Ni3RuSi2 (Pmc21, No. 26) / r2SCAN / volumetric mass density 8.052 g/cm³ / average nearest-neighbour interatomic distance 2.283 angstrom / unit-cell edge length a 3.600 angstrom / unit-cell parameter b 6.885 angstrom / c lattice constant 5.546 angstrom / average distance from Si to its 9 nearest neighbors 2.378 angstrom
Mn3N (P-6m2, No. 187), (11-20) surface, 6.4 Å film / HSE06 (remark: doubtful: the result may owe much to the strain of another method's geometry) / net magnetization 2.82 μ_B/atom
RbSe2Ti (C2/c, No. 15), (001) surface, 11.0 Å film / r2SCAN+rVV10 / CBM depth below vacuum 4.03 eV
Ru3Sb2Ti2 (R3m, No. 160) / PBEsol / elastic stiffness coefficient c13 129.9 GPa / elastic stiffness coefficient c33 312.2 GPa / elastic stiffness coefficient c44 82.79 GPa / polycrystalline Poisson's ratio ν (Hill average) 0.301 / polycrystalline P-wave velocity 5.849 km/s / transverse sound velocity v_t of the polycrystalline aggregate 3.118 km/s
BrCl3I2Rb2Te (Cm, No. 8) / r2SCAN / nearest-neighbor distance averaged over Br atoms 2.721 angstrom / nearest-neighbor distance averaged over Cl atoms 2.557 angstrom
ZnGa4As4S (R3m) / r2SCAN+D3(BJ)-ATM / E_f -0.54 eV per atom
AlNiPdRh (F-43m, No. 216), (110) surface, 6.3 Å film / HSE12s / theoretical bandgap 0.00 eV
Cd2Cl6Mg (C2/m, No. 12), sheet, 1 layer / LDA / ionisation energy 8.11 eV
La2RuSi (R3m, No. 160), neutral Ru vacancy, 28-atom cell / PBEsol (remark: doubtful: the average over energy may be far from the value at the Fermi level itself, and can even change the other way) / D(E) averaged from about 0.4 eV below to about 0.4 eV above E_F 1.093 states/eV per atom
Al5Cu4Rh (P4/m, No. 83), (110) surface, 13.9 Å film / r2SCAN / specific surface energy 1.67 J/m²
I2Pb, Ag atom occupying a Pb lattice site in a sheet, 1 in 12 / HISS (remark: doubtful: differences from other cells or methods may come from unequal k-meshes, smearings or other settings) / theoretical widest band gap in the vicinity of the Fermi level 2.894 eV / theoretical HOMO-LUMO gap 0.423 eV
orthorhombic B2Ru, (100) surface, 4.3 Å film / PBEsol / work function φ 5.02 eV